Task: estimate the r²SCAN result for HfCu4Zn4 [I4/mmm].
Answer: density of states within about 0.2 eV of the Fermi level 0.289 states/eV per atom

Task: estimate the HSE06 result for a (10$\bar{1}$0) slab of copper sulfide (CuS$_{2}$) [R$\bar{3}$m, rhombohedral] (8.4 Å thick film) (remark: doubtful: the cells may differ in a second way, such as a distortion that only some of them made, so their differences needn't come from the stated change).
Answer: density of states within about 0.2 eV of the Fermi level 0.216 states/eV per atom

Task: estimate the HSE06 result for a (100) slab of scandium cobalt carbide (ScCoC$_{2}$) [P4/nmm, tetragonal] (5.0 Å thick film).
Answer: density of states within about 0.2 eV of the Fermi level 0.334 states/eV per atom

Task: estimate the PBEsol result for a (001) slab of Ta$_{3}$WMo$_{8}$ intermetallic [Immm, orthorhombic] (14.3 Å thick film).
Answer: density of states within about 0.2 eV of the Fermi level 0.726 states/eV per atom

Q: What does HSE06 give for MgNi$_{2}$Ga intermetallic [P4/mmm, tetragonal]?
A: The density of states within about 0.2 eV of the Fermi level is 0.382 states/eV per atom and the mean Fermi velocity is 6.778 10⁵ m/s.

Task: estimate the PBEsol result for La$_{6}$ZnIn intermetallic [I4/mmm, tetragonal].
Answer: density of states within about 0.2 eV of the Fermi level 1.201 states/eV per atom, shear modulus (Hill average) 18.58 GPa, Young's modulus (Hill average) 47.30 GPa, elastic constant C11 56.36 GPa, elastic constant C12 15.58 GPa and elastic constant C13 31.48 GPa

Q: What does HSE03 give for a (100) slab of Hf$_{2}$Ni$_{2}$Sn intermetallic [P4$_{2}$/mnm, tetragonal] (14.0 Å thick film)?
A: The density of states within about 0.2 eV of the Fermi level is 0.488 states/eV per atom.

Task: estimate the PBEsol result for a (001) slab of LaCoAl intermetallic [P2$_{1}$/c, monoclinic] (10.1 Å thick film).
Answer: density of states within about 0.2 eV of the Fermi level 0.705 states/eV per atom